DFT results

Formula; Symmetry; System; Method; Remark; Result
Ca3ZnAl3Ga2; No. 189; -; PBEsol; -; "density of states within about 0.2 eV of the Fermi level 0.392 states/eV per atom; shear modulus (Hill average) 39.81 GPa; Young's modulus (Hill average) 96.53 GPa; elastic constant C11 98.36 GPa; elastic constant C12 22.91 GPa; elastic constant C13 43.75 GPa"
Mo2N (dimolybdenum nitride); No. 166; pressurized to 8 GPa; MACE-MPA-0 (machine-learned potential); -; lowest optical phonon at the zone centre (negative if imaginary) 135.0 cm⁻¹
K2SnTeO6; No. 146; -; r²SCAN+D3(BJ); doubtful: it includes the strain energy of another functional's geometry; formation energy -1.72 eV/atom
SnGe; No. 164; -; LDA (VWN); -; "density of states within about 0.2 eV of the Fermi level 0.240 states/eV per atom; mean Fermi velocity 4.336 10⁵ m/s"
SnSi5; No. 119; -; GFN1-xTB (tight binding); -; "elastic constant C44 42.12 GPa; Poisson's ratio (Hill average) 0.303; Vickers hardness (empirical estimate) 5.567 GPa; longitudinal speed of sound in a polycrystal 6.519 km/s; transverse speed of sound in a polycrystal 3.468 km/s; elastic Debye temperature 403.4 K"
SrPtBi2; No. 65; -; PBEsol; -; "density 10.00 g/cm³; mean distance to the nearest neighbour 2.829 Å; lattice constant a 6.149 Å; lattice constant b 8.738 Å; lattice constant c 4.330 Å; mean distance from the Bi site to its 3 nearest neighbours 2.908 Å"
Si2TeS3; No. 8; -; HSE06+D3; -; highest zone-centre vibration of the computed cell 601.6 cm⁻¹
BaCdIn3; I-4m2; -1% uniaxial strain along [100]; HISS; -; "density of states within about 0.2 eV of the Fermi level 0.240 states/eV per atom; energy relative to the unstrained cell 0.628 meV/atom; uniaxial stress, positive in tension -0.703 GPa"
Ti5Ru; No. 65; [100] axis strained uniaxially by +1%; rev-vdW-DF2; -; density of states within about 0.2 eV of the Fermi level 1.280 states/eV per atom
SrYPt2Zn; No. 22; -; r²SCAN; -; "density of states within about 0.4 eV of the Fermi level 0.493 states/eV per atom; highest zone-centre vibration of the computed cell 206.0 cm⁻¹"
La2YScO8; No. 8; -; PBEsol; -; "longitudinal speed of sound in a polycrystal 6.170 km/s; transverse speed of sound in a polycrystal 3.079 km/s; elastic Debye temperature 434.2 K"
Fr2NaGaCl5F; No. 107; -; PBEsol; -; "mean electronic relative permittivity 3.074; long-wavelength refractive index (mean over directions) 1.753; birefringence (extraordinary less ordinary index) -0.025"